Calculated properties

WC gives rhombohedral MoB$_3$ in R-3m (biaxial ε$_∥$ = +0.8%, (0001) plane) a near-Fermi-level density of states (DOS, window half-width ≈ 0.2 eV) of 0.119 states/eV per atom.